| formula | space group | case | functional | density of electronic states g(E) within roughly 0.2 eV on either side of the Fermi level [states/eV per atom] |
|---|---|---|---|---|
| ordered Zr₀.₂Hf₀.₈N | I4/mmm | - | PBE | 0.317 |
| Pt₂Ge | P6₃/mmc | 15 GPa | PBE | 0.670 |